First-principles data

crystal; system; functional; remark; result
Ru(0001) with 0.25 ML of O in hcp hollows, (2×2); "band of the scissor of CH2 bonded to C and two Ru (mixed with the antisymmetric deformation of CH3 bonded to C; one mode per cell) at the reacting site after the step ZnEt2 → ZnEt* + Et*, lateral cell size 1.0 nm²"; rev-vdW-DF2; "not checked against measurements; the product may have lower forms"; infrared intensity (per cell, field normal to the surface) 2.0 km/mol
β-silicon nitride; C_Si-Hf_Si associate, q = 0; r2SCAN; such values missed their lab check; "initial-state N 1s binding-energy shift from the perfect crystal (one atom 3.2 Å from the defect's centre) -0.45 eV; initial-state N 1s binding-energy shift from the perfect crystal (one atom 3.4 Å from the defect's centre) -0.19 eV; initial-state Si 2p binding-energy shift from the perfect crystal (one atom 3.5 Å from the defect's centre) -0.22 eV; initial-state Si 2p binding-energy shift from the perfect crystal (mean over 2 atoms 4.1 Å from the defect's centre) 0.26 eV"
gaseous W(CO)5(PMe3); name: pentacarbonyl(trimethylphosphine)tungsten; binary-encounter-Bethe (BEB) theory on G0W0 levels//ωB97X-D3(BJ); not checked against measurements; "peak total electron-impact ionization cross section 34.9 Å²; electron energy at the peak of the ionization cross section 78 eV"
interstitial O near the interface of amorphous SiO2 on monolayer MoS2; 0.2 Å into the monolayer MoS2 from interface 1, bonded to 1 S at charge 0, bonded to 1 S at charge -2; HSE06+D3(BJ); "one site in one model; one charge is only metastable; includes a wider rearrangement of the stack; not converged with the cell's size; a charge may be bound only by the small cell; this method missed its lab check"; "vertical level above valence band of monolayer MoS2 (charge -2 to -1) 2.16 eV; relaxation energy after the vertical transition (charge -2 to -1) 0.23 eV; mass-weighted displacement ΔQ between the charge states (-1/-2) 2.8 amu^½ Å"
bare ZrO2(001) (monoclinic, rearranged, 16.8 HF adsorbed per nm²); lateral cell area of 1.07 nm²; r²SCAN+rVV10; "a rebuilt layer, which a real surface needn't reach; from a provisional projection"; "mean H-O ICOHP (added H bonded to 1 O) -9.29 eV; mean H-O bond order ICOBI (added H bonded to 1 O) 0.73"
S on O's site near the interface of amorphous Al2O3 on monolayer MoS2; 6.6 Å into the amorphous Al2O3 from interface 1, at a site bonded to 3 Al; HSE06+D3(BJ); "one site in one model; this method missed its lab check"; isotropic S-33 hyperfine coupling of the atom with the most spin (charge state +1) 71.3 MHz
nitrogen in-diffusion at the stepped Ir(211) surface; weakest-bound atom of a 9.6 atoms/nm² N adlayer (7 per supercell), from its preferred adsorption site to its preferred subsurface site in the top 2.15 Å, others still adsorbed; r²SCAN+rVV10 + harmonic transition-state theory on rescaled rev-vdW-DF2 geometries and vibrations; "not checked against measurements; metastable, as a structure with two adatoms bonded lies lower"; "log10 of the rate constant in s⁻¹ (200 °C) -4.0; log10 of the rate constant in s⁻¹ (300 °C) -1.0; log10 of the rate constant in s⁻¹ (400 °C) 1.1"
the fourth intermediate in the aqueous cleavage of the Si-P bond of SiF3-PH2 (a cluster model of phosphorus-doped silicon) by water; "3 further explicit waters, in pure water, associative path; at this point: adduct"; ωB97M-V/SMD//B3LYP-D4; -; "Si-P Wiberg bond order (bond to the leaving group) 0.40; intrinsic atomic orbital charge on the central Si 1.89 e; intrinsic atomic orbital charge on the leaving P 0.23 e"
in-plane diffusion of Zr in the Σ3 (112)/[1-10] symmetric tilt GB of BCC Mo; -; r2SCAN; this method missed its lab check; "energy of the substitutional Zr above the most stable state of Zr there 0.00 eV; energy of the pair of substitutional Zr and a vacancy on Mo sites above the most stable state of Zr there 2.24 eV"
polar o-HfO2 co-doped on the cation sublattice with Ga (9.38%) and V (9.38%); zero external stress, one Hf26Ga3V3O64 SQS supercell, one domain, index 1 for the long axis and 3 for the polar axis, pointing along P relative to fluorite; LDA; "not checked against measurements; functionals disagree widely"; piezoelectric constant e33 -1.75 C/m²
baddeleyite-type hafnium oxide; F_O-Lu_Hf associate, energetically preferred configuration in each charge state; DD-r²SCAN; not checked against measurements; "lowest principal value of the elastic dipole (positive if it expands the crystal) (charge 0) 3.5 eV; middle principal value of the elastic dipole (positive if it expands the crystal) (charge 0) 6.2 eV; highest principal value of the elastic dipole (positive if it expands the crystal) (charge 0) 9.7 eV"
gaseous GaMe3(OH2); name: aquatrimethylgallium; G0W0@ωB97X-D3(BJ)//ωB97X-D3(BJ); not checked against measurements; "binding energy of occupied level 8 (counted from the highest, with levels of like energy grouped) 21.2 eV; binding energy of occupied level 9 (counted from the highest, with levels of like energy grouped) 21.7 eV; binding energy of occupied level 10 (counted from the highest, with levels of like energy grouped) 24.7 eV; binding energy of occupied level 11 (counted from the highest, with levels of like energy grouped) 33.7 eV"